DFT results

## Sr2TiRuO6 in P4/mbm
PBEsol results
magnetic moment: 0.00 μB/atom

## BN, 2D sheet, -2.4% uniaxial strain along the shortest lattice vector
PBE results
mean distance to the nearest neighbour: 1.431 Å
height between the outermost atoms: 0.000 Å
shortest distance from B to its first shell of neighbours: 1.431 Å
longest distance from B to its first shell of neighbours: 1.449 Å
transverse strain in the plane: 0.551 %